## Cs3IrH6 in Fm-3m
PBEsol results
lowest optical-branch frequency at the BZ center (negative for an imaginary mode): 61.93 1/cm